Pca21-phase Hf0.5Zr0.5O2 doped with 6.25% Y and 3.12% Ti (cation-site basis) and containing 1.56% compensating O vacancies (O-site basis), fully relaxed, single Zr15Hf14Y2TiO63 SQS by DFT (r2SCAN) (remark: not checked against measurements) -> lattice parameter a 5.262 Å, lattice constant b 5.073 Å, lattice constant c 5.103 Å